DFT results

Formula; Case; Theory; Remark; ²H C_Q [MHz]; Electric-field-gradient (EFG) asymmetry η
amorphous InGaZnO4 (cooled at 270 K/ps); "H atom (neighbours Zn at 1.62 Å (which has 3 O), Zn at 1.65 Å (2 O); nearest O at 2.71 and 2.84 Å) at an O vacancy holding two H (charge 0; as two H on metals; the missing O was bonded to 3 Zn; nearest metals Zn at 1.6 Å, Zn at 2.1 Å, Zn at 2.3 Å, Zn at 3.1 Å and In at 3.7 Å)"; r2SCAN; "such values missed their lab check, which had only other elements; a learned potential made the glass"; 0.071; 0.47